First-principles data

r²SCAN+rVV10 run on an O dangling bond (backed by two Hf) near the interface of amorphous HfO2 on monolayer MoS2, 1.2 Å into the amorphous HfO2 from interface 2 (remark: one site in one model; a metastable level in HSE06; the same calculation in HSE06 missed its lab check) finished: transition level above valence band of monolayer MoS2 (0/-1) = 0.02 eV
r²SCAN+rVV10 run on O vacancy near the a-Al2O3/monolayer-MoS2 interface, z = 4.4 Å into a-Al2O3 (z = 0 at interface 1), bonding neighbors: 3 Al (remark: one site in one model; one charge is only metastable; includes a wider rearrangement of the stack; not converged with the cell's size; a lower structure may be missing; the same calculation in HSE06 missed its lab check) finished: transition level above valence band of monolayer MoS2 (+2/+1) = 2.47 eV, transition level above valence band of monolayer MoS2 (+2/0) = 2.33 eV
r²SCAN+rVV10 run on O vacancy near the a-SiO2/monolayer-MoS2 interface, z = 7.3 Å into a-SiO2 (z = 0 at interface 2), bonding neighbors: 2 Si (remark: one site in one model; one charge is only metastable; not converged with the cell's size; the same calculation in HSE06 missed its lab check) finished: transition level above valence band of monolayer MoS2 (+2/0) = -0.11 eV